Simulation summary

Within EAM (force field), MoCo2Al [Fm-3m] is found to have a bulk modulus K of 137 GPa. Within PET-MAD-S 1.6 (machine-learned potential), V5Tl [Cmmm] is found to have a bulk modulus K of 154 GPa. Within MACE-MPA-0+D3(BJ) (machine-learned potential), MgIn2Se2S2 [C2] is found to have a bulk modulus K of 37 GPa. Ba2ZnPBi [Cmc21] was studied in PET-OMat-S (machine-learned potential), where its bulk modulus K equals 32 GPa. Within SevenNet-0 (machine-learned potential), Cu2InBTe4 [I-4] is found to have a bulk modulus K of 52 GPa. SiN [Pnnm] was studied in MACE-MPA-0 (machine-learned potential), where its bulk modulus K equals 84 GPa. Within PBEsol, YPd [Cmcm] is found to have a bulk modulus K of 92 GPa. Within PET-OMAD-S (machine-learned potential), Pt4In3Al [I4/mmm] (remark: doubtful: this method may have relaxed the cell to another structure than the given one) is found to have a bulk modulus K of 156 GPa. Lu2SiSe [R-3m] was studied in r2SCAN, where its bulk modulus K equals 72 GPa. Within r2SCAN, Ag2ZnBr2I2 [P1] is found to have a bulk modulus K of 16 GPa. CuFe2Se4 [C2/m] was studied in r2SCAN (remark: doubtful), where its bulk modulus K equals 41 GPa. TiPtPb [F-43m] was studied in r2SCAN, where its bulk modulus K equals 136 GPa. Within SevenNet-l3i5 (machine-learned potential), Cd2SnS3 [Immm] is found to have a bulk modulus K of 65 GPa. Mn2AlGa [P4/mmm] was studied in HSE06 (remark: doubtful), where its bulk modulus K equals 67 GPa. Within PBEsol, ScV2B6 [P6/mmm] (P6/mmm order with 42% unlike pairs) is found to have a bulk modulus K of 261 GPa. Cu2CdSiS2Se2 [C2] was studied in PET-MAD-S 1.6 (machine-learned potential), where its bulk modulus K equals 69 GPa. TiFe2Si3 [Cmmm] was studied in PBEsol, where its bulk modulus K equals 171 GPa. Ru4NiAl5 [C2/m] (on the lattice of Ru4NiSi5) was studied in PBEsol, where its bulk modulus K equals 270 GPa. Within PET-OMat-S (machine-learned potential), Rb2PbHfSe4 [P2/m] (in the unit cell of K2PbHfSe4) is found to have a bulk modulus K of 42 GPa. Within HSE06, MnCo2Ga3 [P4/mmm] (remark: doubtful) is found to have a bulk modulus K of 112 GPa. TiCoAl2 [P4/mmm] was studied in MACE-MPA-0 (machine-learned potential), where its bulk modulus K equals 149 GPa. Within PBEsol, Na2PdO3 [C2/m] is found to have a bulk modulus K of 102 GPa. Sr3PbCu2O6 [P-1] (P-1 order with 44% unlike pairs) was studied in SevenNet-l3i5 (machine-learned potential), where its bulk modulus K equals 94 GPa. CaCoPtSi2 [I-4m2] was studied in PBEsol, where its bulk modulus K equals 120 GPa. MnP-type tungsten phosphide was studied in PBEsol, where its bulk modulus K equals 243 GPa. Pt3NiGe4 [Pm] was studied in PBEsol, where its bulk modulus K equals 163 GPa. Within SevenNet-0 (machine-learned potential), LaRhZn [P-62m] is found to have a bulk modulus K of 84 GPa. CsVN2 [Fd-3m] was studied in PET-MAD-S 1.6 (machine-learned potential), where its bulk modulus K equals 107 GPa. ordered FeCoSi0.25Ge0.75 [Cm] was studied in PET-OMat-S (machine-learned potential), where its bulk modulus K equals 155 GPa. Within r2SCAN, LaOs2Ge2 [I4/mmm] is found to have a bulk modulus K of 135 GPa. Within SevenNet-l3i5 (machine-learned potential), Zr4C3 [R-3m] is found to have a bulk modulus K of 171 GPa. Within MACE-MPA-0 (machine-learned potential), CoTiAl6 [P-6m2] is found to have a bulk modulus K of 119 GPa.